zinc-blende CdTe (No. 216), P–P complex (P_Te–P_Te), charge +1, C2v symmetry, local vibrational mode: the 5th highest of 5, shared by the defect's P and P by r2SCAN meta-GGA → displacement angle θ relative to ⟨100⟩ (one P of the two in the defect) 27 deg